Q: What does DFT-LDA give for a bilayer of WSiGeN4 (N-Si-N-W-N-Ge-N from the bottom) on WSi2N4 sliding from AbBcBbA BaAcAaB to AbBcBbA CbBaBbC stacking (stacking sequence read from the bottom up, capital letters denote anions, lattice-matched by strain) (remark: not checked against measurements)?
A: The lattice constant is 2.908 Å, the change in the electrostatic potential step (top vacuum minus bottom vacuum) is -0.1 mV, the 2D switchable OOP polarization (half the absolute change in dipole moment per area) is 0.001 pC/m, the sliding barrier (out of AbBcBbA BaAcAaB stacking) is 45.59 meV per unit cell, the sliding barrier per area (out of AbBcBbA BaAcAaB stacking) is 6.226 meV/Å² and the sliding barrier (out of AbBcBbA CbBaBbC stacking) is 0.19 meV per unit cell.

Q: What does PBEsol on HSE06 geometries give for a substitutional Hg impurity at the Sn site (Hg<sub>Sn</sub>) in rutile SnO<sub>2</sub> (P4<sub>2</sub>/mnm, No. 136) (charge -1, spin 1/2, about C2h symmetry, nucleus: Hg with 6 O at 2.14 to 2.31 Å, part of the defect and with the most spin)?
A: The site spin magnetisation (Voronoi-cell integration) is 0.263 electrons.